HSE06+D3(BJ) gives V_Zr⁰ (next to 2 S and 4 Se) in monoclinic HfZrSSe₃ (P2/m) (cell size N_atoms = 24) a calculated largest eigenvalue gap in the neighborhood of the Fermi level of 1.073 eV and a calculated occupied-unoccupied gap of 1.073 eV.
PET-MAD-S 1.6 (machine-learned potential) predicts that the (010) orthorhombic Rb₂Au₂SeTe surface (Amm2) (3.5 Å thick) (remark: doubtful: the cells may differ in a second way, such as a distortion that only some of them made, so their differences needn't come from the stated change) has a surface energy of 0.20 J m-2.
vdW-DF-cx predicts that Au_Y⁰ in tetragonal YAuBi₂ (P4/mmm) (cell size N_atoms = 32) has a density of electronic states g(E) within roughly 0.4 eV on either side of the Fermi level of 0.495 states/eV per atom.
r²SCAN+rVV10 gives a neutral H interstitial in Mn2Ga2S5 (P-3m1) (36-atom cell) (remark: not the ground state) a max. displacement of host atoms of 0.620 Å.
r2SCAN meta-GGA gives rhombohedral Fe₃SnGe (R3̄m) a magnetic moment of 1.43 μB/atom.
GGA-PBEsol gives the (112̄0) rhombohedral Ti₄C₃Bi surface (R3̄m) (7.9 Å thick) a density of electronic states g(E) within roughly 0.2 eV on either side of the Fermi level of 0.653 states/eV per atom.
r2SCAN meta-GGA gives Co_V in cubic VRh₃ (Pm3̄m) (1-in-8 replacement) an a of 3.773 Å, a mean distance between the dopant and its 12 nearest neighbours of 2.680 Å and a relative change in mean atomic volume of -0.110 %.
SevenNet-0 (machine-learned potential) gives a neutral Sn-on-Pd antisite in Pd2CuSn (P4/mmm) (32-atom cell, from the pure elements) a defect formation enthalpy ΔHf of 1.14 eV.
HSE06 hybrid DFT predicts that a neutral Si-on-Al antisite in Sc3MnAl3Si2 (P31m) (27-atom cell) (remark: not the ground state) has a density of electronic states g(E) within roughly 0.4 eV on either side of the Fermi level of 0.374 states/eV per atom, a spin polarisation near the Fermi level of -11.76 %, a total spin magnetic moment of the cell of 7.619 μ_B and a maximum atom-resolved spin moment of 3.421 μ_B.
HSEsol predicts that the (100) tetragonal ordered Hg₀.₂Zn₀.₈Te surface (I4̄m2) (6.5 Å thick) has a conduction band minimum below the vacuum level of 3.50 eV.
r²SCAN-L gives Co substituting for Fe in V6FeIr (Pm-3) (1 in 4) (remark: doubtful: it includes the strain energy of another functional's geometry) a substitution energy E_sub of -0.19 eV.
v2-sregTM gives the (100) tetragonal IrPt₈ surface (I4/mmm) (8.3 Å thick) an electron work function of 5.45 eV.
MACE-MPA-0 (machine-learned potential) predicts that Sn_Nb in beta-Nb₂C (P3̄1m) (1-in-18 replacement) has a substitution energy E_sub of 2.53 eV.
rVV10 gives Mg_Se (site 3 of 3) in monoclinic HfSe₃ (P2₁/m) (1-in-24 replacement) a density of electronic states g(E) within roughly 0.4 eV on either side of the Fermi level of 0.233 states/eV per atom.
TASK predicts that a (110) slab of KNa₂P (ca. 8 Å thick, in the ordered crystal's own setting, outermost Na sites occupied by In) has an electron work function of 1.43 eV.
GGA-PBEsol gives Si_Al in monoclinic Y₂InAlN₄ (Pm) (1-in-4 replacement) (remark: doubtful) a substitution energy E_sub of 0.69 eV.
GGA-PBEsol predicts that orthorhombic ordered TaSi₀.₅Ge₁.₅ (Amm2) has a calculated energy gap of 0.00 eV. Experiment gives TaSi0.5Ge1.5 (alloy) a band gap of 0 eV (metallic, no gap).
r2SCAN meta-GGA predicts that Y substituting for Sr in SrPd4Si (Pmma) (1 in 4) has a density of electronic states g(E) within roughly 0.4 eV on either side of the Fermi level of 0.316 states/eV per atom.
r2SCAN meta-GGA predicts that hexagonal Ti₂CuAl₃ (P6₃/mmc) has an a of 5.154 Å, a c of 7.874 Å, a theoretical density of 4.404 g/cm³, an average nearest-neighbor distance ⟨dNN⟩ of 2.595 Å and a minimum atomic pair distance r_min of 2.482 Å.
GGA-PBEsol predicts that the (100) tetragonal MgZn₂WN₄ surface (I4̄2m) (11.7 Å thick) has a VBM depth below vacuum of 5.83 eV.
HSE06 hybrid DFT predicts that the (100) orthorhombic Pb₃O₄ surface (Pbam) (10.2 Å thick) has an average nearest-neighbor distance ⟨dNN⟩ of 2.197 Å, a vertical distance between the film's topmost and bottommost nuclei of 9.140 Å and a minimum atomic pair distance r_min of 2.116 Å.
HSE06 hybrid DFT predicts that Cl_F in monoclinic NiS₆F₂ (C2/m) (1-in-8 replacement) has a calculated largest eigenvalue gap in the neighborhood of the Fermi level of 2.612 eV and a calculated occupied-unoccupied gap of 2.612 eV.
GGA-PBEsol predicts that the (111) cubic Ti₃Sb surface (Pm3̄m) (11.8 Å thick) has a surface energy of 1.46 J m-2.
Hartree-Fock gives monoclinic ordered In₀.₆Ga₀.₄Sb (Cm) a calculated largest eigenvalue gap in the neighborhood of the Fermi level of 5.500 eV and a calculated occupied-unoccupied gap of 5.500 eV.